FeS (P4/nmm), +2% uniaxial strain along [100], other dimensions held by LDA => density of states within about 0.2 eV of the Fermi level 0.544 states/eV per atom, mean Fermi velocity 2.965 10⁵ m/s, energy relative to the unstrained cell 2.922 meV/atom, uniaxial stress, positive in tension 3.342 GPa
IrAg₂CuAl₄ (P3m1, no. 156) by PBEsol => density of states within about 0.2 eV of the Fermi level 0.234 states/eV per atom
ZrRuFeSn (F-43m) by HSEsol => volume 15.4 Å³/atom
Ru₃Zn (I4/mmm, no. 139) by PBEsol => calculated band gap 0.00 eV